Simulation summary

HSE06 on r2SCAN geometries run on amorphous InGaZnO4 (cooled at 270 K/ps), O atom (bonded to 2 In and 1 Ga; 2.83 Å from the defect) at interstitial H (charge -1; as H on metal; nearest metals Zn at 1.7 Å, In at 1.8 Å, Zn at 2.9 Å, Ga at 3.2 Å and In at 3.4 Å) (remark: such values missed their lab check; a learned potential made the glass; usually not the lowest form at this charge; includes a lasting rearrangement of the glass) finished: quadrupole coupling C_Q of ¹⁷O = 4.72 MHz